At the r2SCAN level, F_O in a-InGaZnO4 (charge +1, as a fluoride ion, with F bonded to Ga at 1.87 Å, Zn at 2.20 Å, In at 2.26 Å) (remark: a learned potential made the glass) shows a harmonic wavenumber of the highest localised defect vibration (host immobilised) of 485 cm⁻¹ and a Bader effective charge of that F of -0.80 e. According to r2SCAN, F interstitial in amorphous In-Ga-Zn-O (In:Ga:Zn = 1:2:1) (charge -1, as a fluoride ion, with F bonded to Ga at 1.89 Å, Ga at 2.21 Å) (remark: a learned potential made the glass) has a harmonic wavenumber of the highest localised defect vibration (host immobilised) of 404 cm⁻¹ and a Bader effective charge of that F of -0.79 e.